Simulation summary

GGA-PBEsol run on trigonal Ni2Al3 in P-3m1, D513 structure, in shear on (10-11) along [-12-10], other stresses relaxed (remark: not checked against measurements; the indices depend on the axes' setting, which may be turned 180° about c from the usual one) finished: engineering shear strain at the peak stress = 26.4 %